Computed values

Crystal  Symmetry  Functional  Result
Cu3Sb  Fm-3m, #225  r2SCAN meta-GGA  current spin polarization P (majority minus minority) 0.0 %; minimum plasma energy ħω_p over all directions 4.81 eV; ħω_p (largest principal component) 4.81 eV; resistivity–mean free path product 16.6 10⁻¹⁶ Ω m²; minimum ρλ over the transport axes 16.6 10⁻¹⁶ Ω m²; resistivity–mean free path product along the least favorable axis 16.6 10⁻¹⁶ Ω m²
Hf3RhN  Cmcm, #63  r2SCAN meta-GGA  current spin polarization P (majority minus minority) 0.0 %; minimum plasma energy ħω_p over all directions 2.22 eV; ħω_p (largest principal component) 3.80 eV; resistivity–mean free path product 20.1 10⁻¹⁶ Ω m²; minimum ρλ over the transport axes 13.2 10⁻¹⁶ Ω m²; resistivity–mean free path product along the least favorable axis 39.4 10⁻¹⁶ Ω m²
NbVAs  Pnma, #62  r2SCAN meta-GGA  current spin polarization P (majority minus minority) 0.0 %; minimum plasma energy ħω_p over all directions 3.52 eV; ħω_p (largest principal component) 4.15 eV; resistivity–mean free path product 13.6 10⁻¹⁶ Ω m²; minimum ρλ over the transport axes 11.2 10⁻¹⁶ Ω m²; resistivity–mean free path product along the least favorable axis 15.8 10⁻¹⁶ Ω m²
Pa2Ga  I4/mcm  GGA-PBE  current spin polarization P (majority minus minority) 0.0 %
TiVGa  Cmcm, #63  GGA-PBE  current spin polarization P (majority minus minority) 0.0 %
Rb2CdIn4As  P4mm, #99  r2SCAN+rVV10  current spin polarization P (majority minus minority) 0.0 %; square root of the Fermi-surface average of v_F² 8.09 10⁵ m/s; minimum plasma energy ħω_p over all directions 0.52 eV; resistivity–mean free path product 36.3 10⁻¹⁶ Ω m²; minimum ρλ over the transport axes 24.6 10⁻¹⁶ Ω m²; resistivity–mean free path product along the least favorable axis 728.9 10⁻¹⁶ Ω m²
TiNiP  Pnma, #62  r2SCAN meta-GGA  current spin polarization P (majority minus minority) 0.0 %; minimum plasma energy ħω_p over all directions 1.87 eV; ħω_p (largest principal component) 2.58 eV; resistivity–mean free path product 20.5 10⁻¹⁶ Ω m²; minimum ρλ over the transport axes 15.0 10⁻¹⁶ Ω m²; resistivity–mean free path product along the least favorable axis 27.7 10⁻¹⁶ Ω m²
Nb2PTe2  P63/mmc, #194  r2SCAN+rVV10  current spin polarization P (majority minus minority) -20 %; square root of the Fermi-surface average of v_F² 3.16 10⁵ m/s; minimum plasma energy ħω_p over all directions 1.25 eV; resistivity–mean free path product 23.8 10⁻¹⁶ Ω m²; minimum ρλ over the transport axes 17.5 10⁻¹⁶ Ω m²; resistivity–mean free path product along the least favorable axis 85.7 10⁻¹⁶ Ω m²
ScNbSn  P63/mmc, #194  r2SCAN meta-GGA  current spin polarization P (majority minus minority) 0.0 %; minimum plasma energy ħω_p over all directions 1.48 eV; ħω_p (largest principal component) 1.79 eV; resistivity–mean free path product 61.7 10⁻¹⁶ Ω m²; minimum ρλ over the transport axes 57.0 10⁻¹⁶ Ω m²; resistivity–mean free path product along the least favorable axis 74.0 10⁻¹⁶ Ω m²
Mn3GaC  Pm-3m, #221  r2SCAN meta-GGA  current spin polarization P (majority minus minority) 0.0 %; minimum plasma energy ħω_p over all directions 2.30 eV; ħω_p (largest principal component) 2.30 eV; resistivity–mean free path product 23.5 10⁻¹⁶ Ω m²; minimum ρλ over the transport axes 23.5 10⁻¹⁶ Ω m²; resistivity–mean free path product along the least favorable axis 23.5 10⁻¹⁶ Ω m²
CaPd2Si2  I4/mmm, #139  r2SCAN meta-GGA  current spin polarization P (majority minus minority) 0.0 %
MgSc3O4  Pm-3m, #221  r2SCAN meta-GGA  current spin polarization P (majority minus minority) 0.0 %; minimum plasma energy ħω_p over all directions 6.15 eV; ħω_p (largest principal component) 6.15 eV; resistivity–mean free path product 9.6 10⁻¹⁶ Ω m²; minimum ρλ over the transport axes 9.6 10⁻¹⁶ Ω m²; resistivity–mean free path product along the least favorable axis 9.6 10⁻¹⁶ Ω m²
CaPaP2  R-3m, #166  r2SCAN meta-GGA  current spin polarization P (majority minus minority) 0.0 %; minimum plasma energy ħω_p over all directions 1.40 eV; ħω_p (largest principal component) 1.52 eV; resistivity–mean free path product 50.1 10⁻¹⁶ Ω m²; minimum ρλ over the transport axes 48.9 10⁻¹⁶ Ω m²; resistivity–mean free path product along the least favorable axis 52.7 10⁻¹⁶ Ω m²
Ca3Pt2AuAs3  P-6m2, #187  GGA-PBEsol  current spin polarization P (majority minus minority) 0.0 %; difference between the maximum and minimum plasma frequencies 3.99 eV
KZn2As2  P-3m1, #164  r2SCAN+rVV10  current spin polarization P (majority minus minority) 0.0 %; square root of the Fermi-surface average of v_F² 4.18 10⁵ m/s; minimum plasma energy ħω_p over all directions 1.10 eV; resistivity–mean free path product 23.8 10⁻¹⁶ Ω m²; minimum ρλ over the transport axes 16.9 10⁻¹⁶ Ω m²; resistivity–mean free path product along the least favorable axis 131.5 10⁻¹⁶ Ω m²
YPdGe2  Immm  r2SCAN meta-GGA  current spin polarization P (majority minus minority) 0.0 %; minimum plasma energy ħω_p over all directions 2.54 eV; ħω_p (largest principal component) 4.31 eV; resistivity–mean free path product 21.7 10⁻¹⁶ Ω m²; minimum ρλ over the transport axes 16.1 10⁻¹⁶ Ω m²; resistivity–mean free path product along the least favorable axis 36.2 10⁻¹⁶ Ω m²
ReGa3  Cmmm, #65  r2SCAN meta-GGA  current spin polarization P (majority minus minority) 0.0 %; minimum plasma energy ħω_p over all directions 0.58 eV; ħω_p (largest principal component) 1.09 eV; resistivity–mean free path product 154.5 10⁻¹⁶ Ω m²; minimum ρλ over the transport axes 87.3 10⁻¹⁶ Ω m²; resistivity–mean free path product along the least favorable axis 275.0 10⁻¹⁶ Ω m²
Zr3Os  Fm-3m, #225  GGA-PBE  current spin polarization P (majority minus minority) 0.0 %
Zr3AuN  I4/mcm, #140  r2SCAN+rVV10  current spin polarization P (majority minus minority) 0.0 %; square root of the Fermi-surface average of v_F² 2.82 10⁵ m/s; minimum plasma energy ħω_p over all directions 2.61 eV; resistivity–mean free path product 19.4 10⁻¹⁶ Ω m²; minimum ρλ over the transport axes 16.9 10⁻¹⁶ Ω m²; resistivity–mean free path product along the least favorable axis 21.0 10⁻¹⁶ Ω m²
Ti2Ni4P3  Amm2, #38  GGA-PBEsol  current spin polarization P (majority minus minority) 0.0 %
Zr2PCl2  R-3m, #166  r2SCAN meta-GGA  current spin polarization P (majority minus minority) 0.0 %; minimum plasma energy ħω_p over all directions 0.45 eV; ħω_p (largest principal component) 5.35 eV; resistivity–mean free path product 20.4 10⁻¹⁶ Ω m²; minimum ρλ over the transport axes 13.6 10⁻¹⁶ Ω m²; square root of the Fermi-surface average of v_F² 7.65 10⁵ m/s
BaIr2  P6/mmm, #191  r2SCAN+rVV10  current spin polarization P (majority minus minority) 0.0 %; square root of the Fermi-surface average of v_F² 3.85 10⁵ m/s; minimum plasma energy ħω_p over all directions 1.04 eV; resistivity–mean free path product 14.4 10⁻¹⁶ Ω m²; minimum ρλ over the transport axes 9.9 10⁻¹⁶ Ω m²; resistivity–mean free path product along the least favorable axis 150.5 10⁻¹⁶ Ω m²
TlWO3  Pm-3m, #221  r2SCAN meta-GGA  current spin polarization P (majority minus minority) 4 %; minimum plasma energy ħω_p over all directions 5.16 eV; ħω_p (largest principal component) 5.16 eV; resistivity–mean free path product 14.3 10⁻¹⁶ Ω m²; minimum ρλ over the transport axes 14.3 10⁻¹⁶ Ω m²; resistivity–mean free path product along the least favorable axis 14.3 10⁻¹⁶ Ω m²
Sc5Pt2Sb  I4/mcm, #140  r2SCAN meta-GGA  current spin polarization P (majority minus minority) 0.0 %; minimum plasma energy ħω_p over all directions 1.29 eV; ħω_p (largest principal component) 1.91 eV; resistivity–mean free path product 43.1 10⁻¹⁶ Ω m²; minimum ρλ over the transport axes 30.0 10⁻¹⁶ Ω m²; resistivity–mean free path product along the least favorable axis 55.2 10⁻¹⁶ Ω m²